With r2SCAN meta-GGA, we obtain for O_i at the Ga-terminated core of the 30° Shockley partial in GaAs (No. 216) (Burgers vector 1/6⟨112⟩, line along ⟨110⟩, glide plane (111), core structure: glide set, with its core atoms paired along the line, one defect per 16.0 Å of line) a distance from O to its nearest atom (at the core, charge 0) of 1.84 Å, a Löwdin charge of O (at the core, charge 0) of -0.74 e, a distance of its best site from the core's centre (charge 0) of 1.1 Å and an excess Voronoi volume of its best site in the clean core (charge 0) of 0.8 %.